Calculated properties

compound  symmetry  system  method  onset of strong absorption (10 per μm) [eV]  reflectance at 589 nm [%]  refractive index at 589 nm  extinction coefficient at 589 nm  refractive index at 193 nm  extinction coefficient at 193 nm
tetragonal ordered CdS₀.₂₅Se₀.₂₅Te₀.₅  No. 121  -  HSE06  2.703  23.47  2.838  0.319  2.026  2.244
LiBiO2  P63/mmc  -  N12-SX  3.630  14.58  2.235  0.000  1.796  1.371
orthorhombic AgH₂OCl  No. 51  (001)-plane biaxial strain: +1%  DD-r2SCANH  6.417  6.684  1.697  0.000  2.098  0.152
trigonal B₄P₂AsSb  No. 156  -  r2SCAN  3.347  28.55  3.294  0.054  2.546  3.686
trigonal HgMg₅S₄Se₂  No. 156  -4.5% (112̄0) biaxial strain, out-of-plane dimension fixed  PBEsol  3.405  17.85  2.456  0.125  2.368  1.864
tetragonal Hf₂La₂O₅Se₂  No. 139  -  PBEsol  3.385  21.32  2.716  0.024  2.422  1.938
Na4Y2ScInS8  C2/m  +3% biaxial strain in the (100) plane  Hartree-Fock  9.599  8.017  1.790  0.000  1.955  0.000
trigonal W₂ScNaO₈  No. 164  constrained to the NaAlW₂O₈ lattice  r2SCAN  4.895  11.70  2.039  0.000  2.090  1.173